formula & symmetry & case & method & remark & result \\
\hline
YHf2Rh3(110) & P4/mmm, #123 & slab thickness = 9.1 Å & r²SCAN & - & surface energy 1.51 J m-2 \\
MgZnSSe(10-10) & P6_3mc, #186 & slab thickness = 3.5 Å & HSE & - & electron affinity 2.71 eV \\
SnPtGe(110) & F-43m, #216 & slab thickness = 8.8 Å & GGA-PBEsol & doubtful & vacuum work function 4.58 eV \\
BaAg5Zn2(010) & Immm, #71 & slab thickness = 11.4 Å & GGA-PBEsol & - & mean density of states in a window of roughly ±0.2 eV centred on E_F 0.412 states/eV per atom \\
CsNa2H2F & Immm & (010) surface, 6.9 Å film & HSE & - & calculated E_g 4.05 eV \\
HPbSeBr & C2/m, #12 & point defect Te_{Br}, 1 of 6 replaced & LDA & - & total spin magnetic moment of the cell 0.911 μB; maximum site-projected spin moment 0.448 μB \\
TaTiWMo5 & P4_2/mmc, #131 & - & LAK & doubtful: it includes the strain energy of another functional's geometry & enthalpy of formation -0.08 eV atom⁻¹ \\
Mn3Pt(111) & Pm-3m, #221 & slab thickness = 6.2 Å & GGA-PBEsol & doubtful & net magnetization 0.59 μ_B/atom \\